Calculated properties

r²SCAN+rVV10 run on AgPb₂US₅ (space group Cmc2₁) finished: maximum local spin magnetic moment μ_spin within a sphere = 1.21 μB, energy of the most stable non-altermagnetic spin configuration with respect to the most stable altermagnetic one = -6.2 meV per magnetic atom
r2SCAN run on Na₃Ca₂PaS₆ (space group C2/m) finished: mean atoms-in-molecules (AIM) charge on Na = 0.87 e, mean atoms-in-molecules (AIM) charge on Ca = 1.52 e, mean atoms-in-molecules (AIM) charge on Pa = 2.37 e, mean atoms-in-molecules (AIM) charge on S = -1.33 e
r²SCAN+rVV10 run on C₅H₄N₂O₂ (space group Pnma) finished: a-axis hole effective mass = 1.3 m0, c-axis hole mass mh,c = 13 m0, b-axis hole effective mass = 34 m0
r2SCAN run on Li₂(OH)I (space group Pnma) finished: B0 = 17 GPa
r²SCAN shifted to the HSE06 gap run on Sr₂ZnO₃ (space group Pnma) finished: static index of refraction (electronic only) = 1.89, optical dielectric constant = 3.56, n(589 nm) = 1.92, long-wavelength Δn = 0.033, birefringence at 589 nm = 0.036, Abbe number Vd = 35
r2SCAN run on SrPdGe₂ (space group R-3m) finished: unscreened Drude plasma energy = 4.41 eV, lowest principal unscreened plasma frequency = 3.31 eV, lowest plasmon frequency = 13.55 eV, −Re(ε)/Im(ε) at a wavelength of 633 nm = 0.07, solar absorptivity of the opaque material = 50 %, daylight transmittance of a 10 nm film = 35 %
r2SCAN run on La₄Zn₂O (space group I4/mmm) finished: intraband plasma frequency = 2.38 eV, Fermi velocity vF (rms) = 3.73 ×10⁵ m/s, ρλ = 33.9 ×10⁻¹⁶ Ω m², minimum plasma energy ħω_p = 2.34 eV, largest principal plasma frequency = 2.45 eV, product of resistivity and electron mean free path along the most favourable axis = 33.1 ×10⁻¹⁶ Ω m²
r2SCAN run on MnAu6Zn8 (space group R-3) (remark: metallic, and in good metals electrons carry most of the heat) finished: B/G ratio = 4.88, compressional wave velocity = 3.50 km/s, shear sound velocity = 1.40 km/s, average sound velocity = 1.59 km/s, T_Debye = 183 K, κph,min = 0.52 W/(m K)
r2SCAN run on MgSbAsO6 (space group P-31c) finished: B/G ratio = 1.74, compressional wave velocity = 6.73 km/s, shear sound velocity = 3.84 km/s, average sound velocity = 4.26 km/s, T_Debye = 575 K, κph,min = 1.6 W/(m K)
r2SCAN run on DyCuS₂ (space group Pnma) finished: minimum Cu–S interatomic distance = 2.29 Å, minimum Dy–S interatomic distance = 2.66 Å
r²SCAN+rVV10 run on Ba₂TiS₄ (space group P2₁/m) finished: shear modulus μ = 16.1 GPa, Young's modulus = 41.7 GPa, negative ratio of transverse to axial strain = 0.29, mass density = 3.84 g/cm³, bulk modulus B = 30.9 GPa, A^U = 2.1
r2SCAN run on TiMnCoPt (space group Pmmm) finished: minimum Mn–Co interatomic distance = 2.65 Å, minimum Ti–Pt interatomic distance = 2.65 Å
r²SCAN+rVV10 shifted to the HSE06 gap run on RbCeZnS3 (space group Cmcm) finished: photon energy hν at the 1 per micron onset of direct absorption = 3.34 eV, calculated absorption onset relative to the band gap = 0.04 eV, photon energy hν at the 10 per micron onset of direct absorption = 5.54 eV, direct-transition absorption coefficient α(589 nm) = 0.00 per μm, maximum theoretical PV efficiency for a 0.5-micrometer-thick absorber (direct absorption only) = 1.4 %
r²SCAN+rVV10 run on AgBr₂Cl₆ (space group C2/c) finished: hole DOS mass mdh = 6.9 m0, 300 K effective density of valence-band states NV = 4.6e+20 per cm³, separation of the two highest valence bands in the VBM spin channel = 0.00 eV
r2SCAN run on BaCuGe2 (space group R-3m) finished: Ge 4p electron count per atom (filled states) = 3.2, germanium 4p band centre (filled states only, Fermi level at zero) = -3.16 eV
r2SCAN run on Sr₂GaNbO₆ (space group Fm-3m) finished: cell volume per atom = 12.3 A^3/atom